Calculated properties

Calculations on Nb8Ge (space group Fmmm) with DFT-PBEsol yield a lowest optical phonon at the zone centre (negative if imaginary) of 81.24 cm⁻¹.
Calculations on PtNb₂Se₆ (space group C2/m) with rVV10 yield a lowest optical phonon at the zone centre (negative if imaginary) of 50.96 cm⁻¹.
Calculations on Mg₂Pd₅Al (space group Pbam) with DFT-PBEsol yield a lowest optical phonon at the zone centre (negative if imaginary) of 56.72 cm⁻¹.
With SevenNet-0 (machine-learned potential), we obtain for Nb4WMo5 (space group P4/mmm) a lowest optical phonon at the zone centre (negative if imaginary) of 37.10 cm⁻¹.
Calculations on CdSn₃Se₄ (space group P4/mmm) with PET-MAD-S 1.6 (machine-learned potential) yield a lowest optical phonon at the zone centre (negative if imaginary) of -30.25 cm⁻¹.
Calculations on TiTaB₃ (space group Cmcm) with MACE-MPA-0 (machine-learned potential) yield a lowest optical phonon at the zone centre (negative if imaginary) of 139.9 cm⁻¹.
With EAM (force field), we obtain for TaW₂Mo₂ (space group R3̄m) a lowest optical phonon at the zone centre (negative if imaginary) of 134.0 cm⁻¹.
With SevenNet-0 (machine-learned potential), we obtain for Mg₂HfZr₃N₆ (space group C2/m) a lowest optical phonon at the zone centre (negative if imaginary) of 101.8 cm⁻¹.
Calculations on Ti₄NiGaN₂ (space group P6̄m2) with PET-OMat-S (machine-learned potential) yield a lowest optical phonon at the zone centre (negative if imaginary) of 82.58 cm⁻¹.
With DFT-PBEsol, we obtain for Fe4Pt5Ni (space group P4/mmm) a lowest optical phonon at the zone centre (negative if imaginary) of 47.40 cm⁻¹.
Calculations on Y3Fe4Ga4 (space group I-43m) with DFT-PBEsol yield a lowest optical phonon at the zone centre (negative if imaginary) of 83.08 cm⁻¹.
Calculations on Fe₄Ni (space group R3̄m) with EAM (force field) yield a lowest optical phonon at the zone centre (negative if imaginary) of 39.18 cm⁻¹.
Calculations on Pd₂SnP (space group Pnma) with PET-MAD-S 1.6 (machine-learned potential) yield a lowest optical phonon at the zone centre (negative if imaginary) of 41.97 cm⁻¹.
With rVV10, we obtain for ordered PdSe₀.₅S₁.₅ (space group Pc) a lowest optical phonon at the zone centre (negative if imaginary) of 27.78 cm⁻¹.
Calculations on Pt₂Au₂Cu₃ (space group P1̄) with EAM (force field) yield a lowest optical phonon at the zone centre (negative if imaginary) of 65.97 cm⁻¹.
With PET-OMat-S+D3(BJ) (machine-learned potential), we obtain for ZrSn₂S₅Se (space group Cm) a lowest optical phonon at the zone centre (negative if imaginary) of 34.96 cm⁻¹.
Calculations on Y8Al (space group I4/mmm) with PET-OMAD-S (machine-learned potential) yield a lowest optical phonon at the zone centre (negative if imaginary) of 68.62 cm⁻¹.
With PET-OMat-S (machine-learned potential), we obtain for Ru₂PtNiAl₄ (space group R3̄m) a lowest optical phonon at the zone centre (negative if imaginary) of 130.6 cm⁻¹.
Calculations on Ti₂Rh₃Cu (space group P3̄m1) with DFT-PBEsol yield a lowest optical phonon at the zone centre (negative if imaginary) of 72.93 cm⁻¹.
With DFT-PBEsol, we obtain for Al₂B₃As₃Sb₂ (space group Imm2) a lowest optical phonon at the zone centre (negative if imaginary) of 51.53 cm⁻¹.
Calculations on HfTaSi (space group P4/nmm) with DFT-PBEsol yield a lowest optical phonon at the zone centre (negative if imaginary) of 100.3 cm⁻¹.
With MACE-MPA-0 (machine-learned potential), we obtain for CoPtSi2 (space group P21) a lowest optical phonon at the zone centre (negative if imaginary) of 80.13 cm⁻¹.
Calculations on Sc2HfPd3Ge3 (space group Amm2) with DFT-PBEsol yield a lowest optical phonon at the zone centre (negative if imaginary) of 62.35 cm⁻¹.
With PET-OMat-S (machine-learned potential), we obtain for IrRhCoAl₃ (space group P4mm) a lowest optical phonon at the zone centre (negative if imaginary) of 105.6 cm⁻¹.
Calculations on YFeGe (space group I4/mmm) with SevenNet-l3i5 (machine-learned potential) yield a lowest optical phonon at the zone centre (negative if imaginary) of 108.9 cm⁻¹.
With DFT-r2SCAN, we obtain for PtNi₄Cu₄ (space group I4/mmm) a lowest optical phonon at the zone centre (negative if imaginary) of 126.9 cm⁻¹.
Calculations on HfNiSi (space group R3̄m) with DFT-PBEsol yield a lowest optical phonon at the zone centre (negative if imaginary) of 20.86 cm⁻¹.
With DFT-PBEsol, we obtain for HfIn2 (space group Cmmm) a lowest optical phonon at the zone centre (negative if imaginary) of 89.58 cm⁻¹.
Calculations on MgHfZrAg (space group P4mm) with MACE-MPA-0 (machine-learned potential) yield a lowest optical phonon at the zone centre (negative if imaginary) of 94.88 cm⁻¹.
Calculations on La₂Ni₃Ge (space group P6̄m2) with DFT-PBEsol yield a lowest optical phonon at the zone centre (negative if imaginary) of 76.49 cm⁻¹.
Calculations on LaGaAl₃ (space group I4mm) with DFT-PBEsol yield a lowest optical phonon at the zone centre (negative if imaginary) of 99.44 cm⁻¹.
With DFT-PBEsol, we obtain for La3Rh2CuIn3 (space group P-62m) a lowest optical phonon at the zone centre (negative if imaginary) of 71.20 cm⁻¹.